One impact of a neutral 25 eV He atom on pristine Si(100) in the p(2×2) asymmetric-dimer structure (incident along the normal, on a line that passes 1.79 Å from Si at the top and 0.84 Å from Si 1.4 Å below the top, slab at 0 K) was studied in PBEsol on r2SCAN geometries (remark: not checked against measurements; a longer run might end differently; one trajectory, not a mean), where its lasting energy change (of the relaxed slab holding the He and whatever left it, at rest, over the untouched slab and the free projectile) equals 2.04 eV. Within r2SCAN+rVV10 on r2SCAN geometries, one impact of a neutral 50 eV Ar atom on bare ($\bar{1}$11)-oriented monoclinic HfO$_2$ surface (incident along the normal, on a line that passes 0.83 Å from O 1.0 Å below the top and 1.46 Å from Hf 1.5 Å below the top, slab at 0 K) (remark: not checked against measurements; one trajectory, not a mean) is found to have a total-energy difference, final state (relaxed slab, departed species at rest) minus initial state (undisturbed slab, free projectile) of 0.96 eV.